DFT results

## MgO [Fm-3m], Hf on Mg's site, charge +1, spin 1/2, about D4h symmetry, nucleus: Mg with 6 O at 2.08 to 2.14 Å, 3.02 Å from the atom with the most spin, mean of 4 alike
r2SCAN on HSE06 geometries results
²⁵Mg NQCC: 1.09 MHz
Voronoi atomic spin population ρ: 0.010 electrons